First-principles data

1. zinc-blende GaP, P vacancy (V_P), charge 0, spin 1/2, about Cs symmetry, nucleus: P with 4 Ga at 2.35 to 2.38 Å, 4.57 Å from the atom with the most spin, mean of 2 alike: HSE (remark: this charge is never the stable one; the isotropic part lacks core polarization) principal ³¹P hyperfine value (smallest in size) 82.5 MHz, principal ³¹P hyperfine value (middle in size) 84.2 MHz, principal ³¹P hyperfine value (largest in size) 119 MHz
2. sinoite (Si₂N₂O), complex formed by interstitial H and substitutional P on the Si site (Hᵢ–P_Si), charge -1, spin 1/2, about C1 symmetry, nucleus: P with 1 O at 1.63 Å and 1 N at 1.76 Å, part of the defect and with the most spin: HSE (remark: this charge is never the stable one; the isotropic part lacks core polarization) principal ³¹P hyperfine value (smallest in size) -43.6 MHz, principal ³¹P hyperfine value (middle in size) -79.1 MHz, principal ³¹P hyperfine value (largest in size) 865 MHz
3. beta-Si₃N₄ in P6₃/m, complex formed by interstitial O and substitutional P on the Si site (Oᵢ–P_Si), charge 0, spin 1/2, about Cs symmetry, nucleus: P with 1 O at 1.49 Å and 3 N at 1.66 to 1.69 Å, part of the defect, 3.0 Å from the atom with the most spin: HSE (remark: the isotropic part lacks core polarization) principal ³¹P hyperfine value (smallest in size) 0.81 MHz, principal ³¹P hyperfine value (middle in size) -1.60 MHz, principal ³¹P hyperfine value (largest in size) -1.98 MHz
4. zinc-blende InP, native P interstitial (Pᵢ), charge 0, spin 1/2, about Cs symmetry, nucleus: P with 1 P at 2.13 Å and 3 In at 2.45 to 2.94 Å, part of the defect and with the most spin: HSE (remark: the isotropic part lacks core polarization) principal ³¹P hyperfine value (smallest in size) -145 MHz, principal ³¹P hyperfine value (middle in size) -151 MHz, principal ³¹P hyperfine value (largest in size) 425 MHz
5. α-quartz SiO2 in P3221, P on Si's site next to P on Si's site, charge +1, spin 1/2, about C1 symmetry, nucleus: P with 4 O at 1.56 to 1.93 Å, part of the defect and with the most spin: HSE (remark: this charge is never the stable one; the isotropic part lacks core polarization) principal ³¹P hyperfine value (smallest in size) 3495 MHz, principal ³¹P hyperfine value (middle in size) 3521 MHz, principal ³¹P hyperfine value (largest in size) 3978 MHz
6. m-HfO₂, substitutional P on the O site (P_O), charge 0, spin 1/2, on the O site with 3 Hf at a mean 2.08 Å, about C1 symmetry, nucleus: P with 4 Hf at 2.42 to 2.78 Å and 3 O at 2.59 to 2.76 Å, part of the defect and with the most spin: HSE (remark: this charge is never the stable one; the isotropic part lacks core polarization) principal ³¹P hyperfine value (smallest in size) -110 MHz, principal ³¹P hyperfine value (middle in size) -116 MHz, principal ³¹P hyperfine value (largest in size) 609 MHz
7. alpha-Al2O3 in R-3c, P on Al's site, charge -3, spin 1/2, about C1 symmetry, nucleus: P with 2 O at 1.87 to 1.94 Å, part of the defect and with the most spin: HSE (remark: this charge is never the stable one; the isotropic part lacks core polarization) principal ³¹P hyperfine value (smallest in size) -203 MHz, principal ³¹P hyperfine value (middle in size) -207 MHz, principal ³¹P hyperfine value (largest in size) 580 MHz
8. rock-salt MgO, substitutional P on the O site (P_O), charge +1, spin 1, about D3d symmetry, nucleus: P with 6 Mg at 2.35 Å, part of the defect and with the most spin: HSE (remark: the isotropic part lacks core polarization) principal ³¹P hyperfine value (smallest in size) 128 MHz, principal ³¹P hyperfine value (middle in size) 128 MHz, principal ³¹P hyperfine value (largest in size) -270 MHz
9. monoclinic InGaZnO₄ in P2/m, substitutional P on the O site (P_O), Ga and Zn ordered in rows, charge 0, spin 1/2, on the O site with 2 Ga and 2 Zn at a mean 2.03 Å, about Cs symmetry, nucleus: P with 2 Ga at 2.21 Å and 2 Zn at 2.22 to 2.42 Å, part of the defect and with the most spin: HSE (remark: this charge is never the stable one; the isotropic part lacks core polarization) principal ³¹P hyperfine value (smallest in size) -29.1 MHz, principal ³¹P hyperfine value (middle in size) -32.1 MHz, principal ³¹P hyperfine value (largest in size) 673 MHz
10. 4H-SiC, complex formed by a Si vacancy and substitutional P on the Si site (V_Si–P_Si), 4H polytype, charge -1, spin 1, on the hexagonal site of Si and the quasi-cubic site of Si, about Cs symmetry, nucleus: P with 4 C at 1.69 to 1.86 Å, part of the defect, 3.73 Å from the atom with the most spin: HSE (remark: the isotropic part lacks core polarization) principal ³¹P hyperfine value (smallest in size) -0.52 MHz, principal ³¹P hyperfine value (middle in size) -1.66 MHz, principal ³¹P hyperfine value (largest in size) -2.33 MHz